Computed values

Within r²SCAN, PdAg2F7 (C2/c) is found to have a theoretical minimum direct band gap of 0.67 eV.

RbSb2Cl7 (P-1) was studied in r2SCAN+rVV10 shifted to the HSE06 gap, where its static refractive index n(0) equals 1.96, its ion-clamped dielectric constant equals 3.84, its 589 nm refractive index equals 2.03, its long-wavelength refractive-index anisotropy equals 0.066, its birefringence at 589 nm equals 0.079 and its Abbe number Vd equals 19.

Within r²SCAN, Pt3PdLaB (P6/mmm) is found to have an average Bader volume per La atom of 19.9 Å^3, an average Bader volume per Pd atom of 17.7 Å^3, an average Bader volume per Pt atom of 18.8 Å^3 and an average Bader volume per B atom of 6.3 Å^3.

Within r²SCAN, ZnAg3La2 (Pmm2) is found to have a n(La 5d) per atom summed over filled states of 2.4, a band center ε_5d − EF of occupied La states of -1.96 eV, a n(La 4f) per atom summed over filled states of 0.2, a band center ε_4f − EF of occupied La states of -1.59 eV, a n(Ag 4d) per atom summed over filled states of 9.8 and a band center ε_4d − EF of occupied Ag states of -5.13 eV.

Ti6Sn2Sb (P-62m) was studied in r²SCAN, where its total DOS at the Fermi energy calculated with SOC equals 0.47 per eV per atom.

Within r²SCAN, PtPd5As (P4/mmm) is found to have a N(EF) of 0.55 per eV per atom.

Within r²SCAN, NiTaAs2 (Pnma) is found to have a total DOS at the Fermi energy calculated with SOC of 0.32 per eV per atom.

Within r²SCAN, the Mössbauer signal from 119Sn nuclei in Sn2ZnPtBa (P4/nmm) is found to have an average isomer shift relative to CaSnO3 or SnO2 of 1.87 mm/s.

ScY2P2 (P4/mbm) was studied in r²SCAN, where its heat of formation equals -1.43 eV atom⁻¹.

ZnPd7As2 (I4/mmm) was studied in r²SCAN, where its imaginary part of the interband dielectric function at 0.5 eV equals 70, its imaginary part of the interband dielectric function at 0.75 eV equals 41, its imaginary part of the interband dielectric function at 1 eV equals 26, its imaginary part of the interband dielectric function at 1.25 eV equals 28, its imaginary part of the interband dielectric function at 1.5 eV equals 29 and its imaginary part of the interband dielectric function at 2 eV equals 16.

Within r²SCAN, Ni2CaP2 (P4/nmm) is found to have an abs. cross section per particle volume (small sphere in water, 400–700 nm) of 26 μm²/μm³ and an abs. cross section per particle volume (small sphere in water, 700–1350 nm) of 6.7 μm²/μm³.

C10H8Br4CdN2 (P21/c) was studied in r2SCAN+rVV10, where its average Bader volume per N atom equals 13.9 Å^3, its average Bader volume per H atom equals 6.0 Å^3, its average Bader volume per Cd atom equals 16.3 Å^3, its average Bader volume per C atom equals 10.5 Å^3 and its average Bader volume per Br atom equals 35.6 Å^3.

ordered In1.5Ga0.5F3 (Fm-3m) was studied in r²SCAN, where its formation energy relative to the convex hull equals 102 meV atom⁻¹, its energy of cohesion equals 3.72 eV atom⁻¹ and its theoretical density equals 4.98 g/cm^3.

double perovskite UCoSr2O6 was studied in r2SCAN+U, where its net spin moment equals 0.00 Bohr magnetons per atom.

PtAsS (Pca21) was studied in r²SCAN, where its distance between the nearest arsenic and sulfur atoms equals 2.30 Å and its distance between the nearest platinum and sulfur atoms equals 2.46 Å.

ZrTi2Sb3 (Pmc21) was studied in r²SCAN, where its mean Bader charge on zirconium atoms equals 1.41 e, its mean Bader charge on titanium atoms equals 1.20 e and its mean Bader charge on antimony atoms equals -1.27 e.

Pu3Rb5O12 (P-62m) was studied in r2SCAN+U, where its Pu 6d PDOS at EF (states/eV/Pu atom) equals 0.007, its Pu 5f PDOS at EF (states/eV/Pu atom) equals 0.15 and its O 2p PDOS at EF (states/eV/O atom) equals 0.030.

LaBa5O6 (C2/m) was studied in r²SCAN, where its imaginary part of the interband dielectric function at 3 eV equals 0.18 and its imaginary part of the interband dielectric function at 5 eV equals 1.5.

Within r²SCAN, half-Heusler TiPdSn (F-43m) is found to have a K/μ of 2.47, a longitudinal wave speed cL of 5.12 km/s, a transverse acoustic velocity of 2.63 km/s, a mean sound speed of 2.94 km/s, a Debye temperature θD of 325 K and a minimum lattice thermal conductivity of 0.79 W/m·K.

C8H19ClGaN (P-1) was studied in r2SCAN+SOC, where its valence-band spin splitting equals 0.00 meV, its spin-splitting parameter α of the valence band equals 0.00 eV Å, its conduction-electron spin splitting equals 0.00 meV and its conduction band spin splitting parameter αc equals 0.00 eV Å.

Within r²SCAN, ZnSc2Se (Cmcm) is found to have a width of the photon-energy range with hyperbolic dispersion of 0.00 eV and an avg. Im ε_inter for λ from 800 to 2500 nm of 32.

Within HSE, NH7F4 (R3c) is found to have a theoretical Eg of 9.83 eV.

Within r²SCAN, TiZrMg (P4/nmm) is found to have a real part of the dielectric function at 633 nm of -7.6 and an ε″(633 nm) of 26.

Within r2SCAN+rVV10, KNaAl2Br8 (R-3) is found to have a formation energy relative to the convex hull of 8 meV atom⁻¹, an energy of cohesion of 3.29 eV atom⁻¹ and a theoretical density of 3.36 g/cm^3.

Within r²SCAN, PdZrSi (P21/m) is found to have a mean Bader charge on zirconium atoms of 1.61 e, a mean Bader charge on palladium atoms of -0.95 e and a mean Bader charge on silicon atoms of -0.66 e.

Within r²SCAN, Ga6Pt3La2 (P-62m) is found to have an imaginary part of the interband dielectric function at 3 eV of 11 and an imaginary part of the interband dielectric function at 5 eV of 8.8.

Within r²SCAN, Y2AgAl (Fm-3m) is found to have a bare intraband plasma frequency ħω_p of 3.05 eV, an energy of the lowest-lying plasmon of 5.03 eV, a localized surface plasmon resonance quality factor −ε1/ε2 at 633 nm of 0.11, a solar absorptance at zero transmittance of 48 %, a luminous transmittance of a 10 nm thick film of 32 % and an avg. Im ε_inter for λ from 800 to 2500 nm of 29.

Within r²SCAN, Ca4AgIn12 (Im-3m) is found to have an imaginary part of the interband dielectric function at 0.5 eV of 102, an imaginary part of the interband dielectric function at 0.75 eV of 107, an imaginary part of the interband dielectric function at 1 eV of 67, an imaginary part of the interband dielectric function at 1.25 eV of 48, an imaginary part of the interband dielectric function at 1.5 eV of 32 and an imaginary part of the interband dielectric function at 2 eV of 16.

Within r2SCAN+rVV10, AgLi2AsSe4 (I-4) is found to have a silver electric field gradient (Vzz) of -1.22 ×10²¹ V/m², an EFG asymmetry (Ag) of 0.00, an arsenic electric field gradient (Vzz) of 0.68 ×10²¹ V/m², an EFG asymmetry (As) of 0.00, an unsigned quadrupole coupling constant (QCC) of As of 5.08 MHz and a highest pure quadrupole resonance frequency of arsenic of 2.54 MHz.

Within r2SCAN+rVV10, CaMg(HAsO4)2·2H2O (P-1) is found to have an electron effective mass me* at 9° to [1−10] of 0.48 m_e, an electron effective mass me* at 4° to [11−1] of 0.50 m_e and an electron effective mass me* at 15° to [101] of 0.53 m_e.

Within r²SCAN, MnCe2Li3S6 (C2/m) is found to have a band center ε_3p − EF of occupied S states of -2.72 eV.

GaBa2Ge3 (Fmmm) was studied in r²SCAN, where its Ba 5d PDOS at EF (states/eV/Ba atom) equals 0.54, its Ga 4s PDOS at EF (states/eV/Ga atom) equals 0.12, its Ga 4p PDOS at EF (states/eV/Ga atom) equals 0.39, its Ge 4s PDOS at EF (states/eV/Ge atom) equals 0.13 and its Ge 4p PDOS at EF (states/eV/Ge atom) equals 0.35.